Simulation summary

According to DFT-r2SCAN, SrAlH5 in Pbcm has a field gradient Vzz (Sr) of 0.51 ×10²¹ V/m², a field gradient's asymmetry (Sr) of 0.27, a quadrupole coupling size (Sr) of 3.73 MHz, a highest NQR line (Sr) of 0.618 MHz, a field gradient Vzz (Al) of -2.62 ×10²¹ V/m² and a field gradient's asymmetry (Al) of 0.16.
At the DFT-r2SCAN level, CrNb$_{3}$S$_{6}$ in #182 shows a field gradient Vzz (Cr) of -2.19 ×10²¹ V/m², a field gradient's asymmetry (Cr) of 0.00, a quadrupole coupling size (Cr) of 7.94 MHz, a highest NQR line (Cr) of 3.97 MHz, a field gradient Vzz (S) of 3.64 ×10²¹ V/m² and a field gradient's asymmetry (S) of 0.22.